DFT results

Compound, Space group, Case, Method, Remark, Result
Hf₂Mo, Cmcm, -, HSE06, -, density of states within about 0.2 eV of the Fermi level 0.763 states/eV per atom
Rh₂Ga₂Sn, P3̄m1, -, vdW-DF, -, density of states within about 0.2 eV of the Fermi level 0.589 states/eV per atom; shear modulus (Hill average) 26.58 GPa; Young's modulus (Hill average) 73.06 GPa; elastic constant C11 137.1 GPa; elastic constant C12 67.58 GPa; elastic constant C13 69.21 GPa
YGeS, P4/nmm, -, AM05+U, -, density of states within about 0.2 eV of the Fermi level 0.335 states/eV per atom
PdAlO₂, R3̄m, -, r2SCAN+rVV10, -, "density of states within about 0.2 eV of the Fermi level 0.108 states/eV per atom; Drude plasma energy (mean over directions) 4.086 eV; Drude plasma energy (in the basal plane) 4.947 eV; Drude plasma energy (along c) 1.073 eV; resistivity times mean free path, ρλ (mean over directions) 23.07 10⁻¹⁶ Ω m²; resistivity times mean free path, ρλ (in the basal plane) 15.74 10⁻¹⁶ Ω m²"
MgScPdIn, F-43m, -, OFR2, -, density of states within about 0.2 eV of the Fermi level 0.507 states/eV per atom; mean Fermi velocity 6.018 10⁵ m/s
HfZrSi, P6₃/mmc, -, HSE06, -, density of states within about 0.2 eV of the Fermi level 0.162 states/eV per atom; shear modulus (Hill average) 77.37 GPa; Young's modulus (Hill average) 195.3 GPa; elastic constant C11 243.4 GPa; elastic constant C12 100.8 GPa; elastic constant C13 75.96 GPa
TiMoPtCu, Pmmm, -, r2SCAN+rVV10, -, density of states within about 0.2 eV of the Fermi level 0.683 states/eV per atom; mean Fermi velocity 4.140 10⁵ m/s
PdIn, Pm3̄m, -, LDA, -, density of states within about 0.2 eV of the Fermi level 0.345 states/eV per atom; mean Fermi velocity 10.06 10⁵ m/s
Rh5CuAl4, P4/mmm, -, PBEsol, -, density of states within about 0.2 eV of the Fermi level 0.303 states/eV per atom; shear modulus (Hill average) 107.6 GPa; Young's modulus (Hill average) 276.2 GPa; elastic constant C11 335.3 GPa; elastic constant C12 150.4 GPa; elastic constant C13 153.6 GPa
Au₄GaAl₃, P4/mmm, -, SCAN, -, density of states within about 0.2 eV of the Fermi level 0.307 states/eV per atom
VAu2, I4/mmm, -, PBEsol, not the ground state, density of states within about 0.2 eV of the Fermi level 1.136 states/eV per atom; mean Fermi velocity 2.056 10⁵ m/s; spin polarisation near the Fermi level 74.20 %; largest spin moment on one atom 1.552 μB
WAl, P6₃/mmc, with the lattice vectors of TaAl, r2SCAN, -, "density of states within about 0.2 eV of the Fermi level 0.552 states/eV per atom; mean Fermi velocity 6.527 10⁵ m/s; Drude plasma energy (mean over directions) 6.483 eV; Drude plasma energy (in the basal plane) 5.924 eV; Drude plasma energy (along c) 7.477 eV; resistivity times mean free path, ρλ (mean over directions) 8.573 10⁻¹⁶ Ω m²"